First-principles data

Formula, Case, Functional, Remark, "log10 of the site-normalized net reaction rate in s⁻¹ at 150 °C, with competing channels neglected", "log10 of the site-normalized net reaction rate in s⁻¹ at 250 °C, with competing channels neglected", "log10 of the site-normalized net reaction rate in s⁻¹ at 350 °C, with competing channels neglected"
"methylated amorphous SiO2 (a model of SiOCH), with 2.8 Si-CH3 and 1.4 OH per nm²", "reaction O-H* + Ru(dmbd)(CO)3 → O-Ru(CO)3(dmbd·H)* (Ru(dmbd)(CO)3 = tricarbonyl(2,3-dimethylbutadiene)ruthenium) at a full inhibitor layer of acetic acid (bound by AcOH + OH* → C2H3O2* + H2O; 0.7 per nm²), 1.45 nm² cell, gas at 10 Pa", transition-state theory on optB88-vdW//r2SCAN+rVV10, "not checked against measurements; an unconfirmed saddle; one patch of a glass that a learned potential made; the product can fall back, so it assumes a further step that takes 1 s; the slab may have a lower form; with estimated vibrations", -31.4, -28.3, -26.2